Calculated properties

Rb2NaTlI4 (P2/m, #10) was studied in LDA, where its transverse speed of sound in a polycrystal equals 1.242 km/s and its elastic Debye temperature equals 121.3 K.

Within GGA-PBEsol, Bi2InTe2Se2Cl (Cm) is found to have a transverse speed of sound in a polycrystal of 1.267 km/s and an elastic Debye temperature of 137.8 K.

Within SevenNet-0 (machine-learned potential), MgHgZn2Te2Se2 (C2, #5) is found to have a transverse speed of sound in a polycrystal of 1.619 km/s and an elastic Debye temperature of 176.1 K.

Within GGA-PBEsol, InGaAlN3 (P63mc) is found to have a transverse speed of sound in a polycrystal of 3.829 km/s and an elastic Debye temperature of 549.6 K.

CaCrMnP2 (I-4m2) was studied in GGA-PBEsol, where its transverse speed of sound in a polycrystal equals 4.087 km/s and its elastic Debye temperature equals 548.2 K.

Within MACE-MPA-0 (machine-learned potential), Li2BaCaSbAs (C2/m, #12) is found to have a transverse speed of sound in a polycrystal of 2.483 km/s and an elastic Debye temperature of 276.6 K.

ordered Ga0.8Al0.2P (I-4m2, #119) was studied in GGA-PBEsol, where its transverse speed of sound in a polycrystal equals 3.683 km/s and its elastic Debye temperature equals 447.1 K.

Cs2RbKClF3 (Pm, #6) was studied in GGA-PBEsol, where its transverse speed of sound in a polycrystal equals 1.360 km/s and its elastic Debye temperature equals 149.1 K.

Within GGA-PBEsol, MgCdZnO3 (Imm2) is found to have a transverse speed of sound in a polycrystal of 2.408 km/s and an elastic Debye temperature of 343.3 K.

Within PET-OMat-S (machine-learned potential), Cu5NiCo2 (I4/mmm, #139) is found to have a transverse speed of sound in a polycrystal of 2.498 km/s and an elastic Debye temperature of 370.3 K.

Within EAM (force field), Au3CuAg2 (C2/m, #12) is found to have a transverse speed of sound in a polycrystal of 1.562 km/s and an elastic Debye temperature of 208.3 K.

SnPtO4 (P2/m, #10) was studied in GGA-PBEsol, where its transverse speed of sound in a polycrystal equals 3.139 km/s and its elastic Debye temperature equals 462.8 K.